{"formula": "the reaction AlH3(N(CH3)3)* → AlH3* + N(CH3)3* on Al-terminated γ-TiAl(110) precovered with 7.3 Br per nm²", "case": "1.37 nm² cell", "xc": "rev-vdW-DF2", "remark": "this method missed its lab check on clean surfaces' barriers; the layer has a lower arrangement that the search missed; the barrier may be too high, as the path starts above the reactants' lowest state; the saddle has no imaginary mode on a rigid slab; the surface itself rearranges; counts from the reactant's rearranged layer; the top may be too high, as its layer is in a higher form than the reactant's; may include a further rebuilding of the surface", "transition-state destabilization relative to the clean surface, both energies referenced to the gas (positive = less stable) [eV]": -0.02}
{"formula": "reaction H2* → 2 H* on Al-terminated Al3Ta(110) precovered with 8.6 CH3 per nm²", "case": "A = 1.4 nm²", "xc": "rev-vdW-DF2", "remark": "this method missed its lab check on clean surfaces' barriers; the layer has a lower arrangement that the search missed; the saddle is mainly another motion than the bond's breaking; it binds differently on the clean surface", "transition-state destabilization relative to the clean surface, both energies referenced to the gas (positive = less stable) [eV]": -0.31}
{"formula": "transfer of one hydrogen atom from Si3H8* to the surface, leaving SiH3SiH2SiH2*, on NiSi(111) (Ni/Si-terminated, 8.6 preadsorbed CO/nm²)", "case": "A = 1.16 nm²", "xc": "optB88-vdW//rev-vdW-DF2", "remark": "the same calculation in rev-vdW-DF2 missed its lab check on clean surfaces' barriers; the surface itself rearranges; the layer rearranges into a higher form than its reference, and a lower one may exist; the saddle is mainly another motion than the bond's breaking; it binds differently on the clean surface", "transition-state destabilization relative to the clean surface, both energies referenced to the gas (positive = less stable) [eV]": 1.09}
{"formula": "reaction chd* → cyclo[CH2CHCHCHCHCH]* + H* on Ru(0001) precovered with 3.1 Me-amd per nm²", "case": "1.59 nm² cell, Me-amd: N,N'-dimethylacetamidinate, chd: 1,3-cyclohexadiene", "xc": "RPBE//rev-vdW-DF2", "remark": "it binds differently on the clean surface; the clean surface's cell may differ in width", "transition-state destabilization relative to the clean surface, both energies referenced to the gas (positive = less stable) [eV]": 4.13}
{"formula": "reaction Rh(MeCp)(chd)* → Rh(MeCp)* + chd* on Rh(111) precovered with 10.2 H per nm²", "case": "1.57 nm² cell, chd: 1,3-cyclohexadiene", "xc": "r2SCAN+rVV10//rev-vdW-DF2", "remark": "the same calculation in rev-vdW-DF2 missed its lab check on clean surfaces' barriers; the saddle is mainly another motion than the bond's breaking; the slab's lower magnetic state isn't used; the clean surface's value is doubtful", "transition-state destabilization relative to the clean surface, both energies referenced to the gas (positive = less stable) [eV]": 0.61}
{"formula": "the reaction H2O* + Cl* → HCl* + OH* on Ir(111) precovered with 7.8 Cl per nm²", "case": "1.03 nm² cell", "xc": "r2SCAN+rVV10//rev-vdW-DF2", "remark": "the same calculation in rev-vdW-DF2 missed its lab check on clean surfaces' barriers; the barrier may be too high, as the path starts above the reactants' lowest state; the search may have missed a lower arrangement of the layer; it binds differently on the clean surface", "transition-state destabilization relative to the clean surface, both energies referenced to the gas (positive = less stable) [eV]": 0.55}
{"formula": "reaction MoH2Cp2* + H* → MoH2(Cp)* + CpH* on Mo(321) precovered with 10.8 H per nm²", "case": "A = 1.67 nm²", "xc": "rev-vdW-DF2", "remark": "this method missed its lab check on clean surfaces' barriers; a lower path, on which other bonds change too, may exist; only an estimate, as no saddle converged; the clean surface's cell may differ in width; the clean surface's value is doubtful", "transition-state destabilization relative to the clean surface, both energies referenced to the gas (positive = less stable) [eV]": 2.16}
{"formula": "reaction Ni(CH2CHCH2)(Cp)* → Ni(CH2CHCH2)* + (Cp)* on Ni-terminated δ-Ni2Si(100) (axes b < a < c) precovered with 2.9 N(CH3)2 per nm²", "case": "A = 1.05 nm²", "xc": "RPBE//rev-vdW-DF2", "remark": "the barrier may be too high, as the path starts above the reactants' lowest state; the layer rearranges into a higher form than its reference, and a lower one may exist; it binds differently on the clean surface", "transition-state destabilization relative to the clean surface, both energies referenced to the gas (positive = less stable) [eV]": 3.47}
{"formula": "reaction SiH3CH3* → CH3* + SiH3* on Si-terminated MnP-type RhSi(011) (axes b < a < c) precovered with 8.8 CH3 per nm²", "case": "A = 1.58 nm²", "xc": "RPBE//rev-vdW-DF2", "remark": "the layer has a lower arrangement that the search missed; counts from the reactant's rearranged layer; the top may be too high, as its layer is in a higher form than the reactant's; the search may have missed a lower arrangement of the layer; only an estimate, as no saddle converged; it binds differently on the clean surface", "transition-state destabilization relative to the clean surface, both energies referenced to the gas (positive = less stable) [eV]": 2.29}
{"formula": "the reaction SiH4* → SiH3* + H* on Si-terminated TaSi2(10-12) precovered with 6.5 I per nm²", "case": "1.53 nm² cell", "xc": "rev-vdW-DF2", "remark": "this method missed its lab check on clean surfaces' barriers; the barrier may be far too high, as the path may not begin at the reactant's lowest pose; the surface itself rearranges; the layer rearranges into a higher form than its reference, and a lower one may exist; the search may have missed a lower arrangement of the layer; getting through the layer probably has a higher barrier; it binds differently on the clean surface", "transition-state destabilization relative to the clean surface, both energies referenced to the gas (positive = less stable) [eV]": 1.64}
{"formula": "the reaction MoCl5* + Si* → MoCl4* + SiCl* on Si-terminated Mo3Si(110) precovered with 8.9 Si per nm²", "case": "1.35 nm² cell", "xc": "rev-vdW-DF2", "remark": "this method missed its lab check on clean surfaces' barriers", "transition-state destabilization relative to the clean surface, both energies referenced to the gas (positive = less stable) [eV]": 1.32}
{"formula": "I loss from SiH2I2* to give SiH2I* and I* on the Si-terminated (111) facet of C54-type TiSi2 already carrying 8.8 Si adatoms per nm²", "case": "A = 1.36 nm²", "xc": "RPBE//rev-vdW-DF2", "remark": "the clean surface was searched harder than the layer; the clean surface's value is doubtful", "transition-state destabilization relative to the clean surface, both energies referenced to the gas (positive = less stable) [eV]": 0.25}
{"formula": "dissociation of adsorbed Si2H6 into 2 SiH3* on Si-terminated tetragonal WSi2(112) precovered with 12.9 O atoms nm⁻²", "case": "A = 1.24 nm²", "xc": "optB88-vdW//rev-vdW-DF2", "remark": "the same calculation in rev-vdW-DF2 missed its lab check on clean surfaces' barriers; the surface itself rearranges; may include a further rebuilding of the surface; only an estimate, as no saddle converged; it binds differently on the clean surface", "transition-state destabilization relative to the clean surface, both energies referenced to the gas (positive = less stable) [eV]": 2.14}
{"formula": "SiH3CH3(ads) → CH3(ads) + SiH3(ads) on NbSi2(10-12) (Si termination, I precoverage 5.2 nm⁻²)", "case": "A = 1.53 nm²", "xc": "rev-vdW-DF2", "remark": "this method missed its lab check on clean surfaces' barriers; the surface itself rearranges; the layer rearranges into a higher form than its reference, and a lower one may exist; a lower path, on which other bonds change too, may exist; the clean surface was searched harder than the layer; it binds differently on the clean surface", "transition-state destabilization relative to the clean surface, both energies referenced to the gas (positive = less stable) [eV]": 1.07}
{"formula": "the reaction Pt(CH3)3(Cp)* → Pt(CH3)2(Cp)* + CH3* on Si-terminated PtSi(011) (axes b < a < c) precovered with 17.7 Pt per nm²", "case": "1.58 nm² cell", "xc": "RPBE//rev-vdW-DF2", "remark": "the barrier may be far too high, as the path may not begin at the reactant's lowest pose; it binds differently on the clean surface", "transition-state destabilization relative to the clean surface, both energies referenced to the gas (positive = less stable) [eV]": 0.42}
{"formula": "decomposition of surface-bound Si3H8 to surface-bound SiH3SiH2SiH2 and H on Si-terminated IrSi(011) (b < a < c) bearing an Si precoverage of 7.6 per nm²", "case": "A = 1.57 nm²", "xc": "optB88-vdW//rev-vdW-DF2", "remark": "the same calculation in rev-vdW-DF2 missed its lab check on clean surfaces' barriers; it binds differently on the clean surface; the clean surface's value is doubtful", "transition-state destabilization relative to the clean surface, both energies referenced to the gas (positive = less stable) [eV]": 0.43}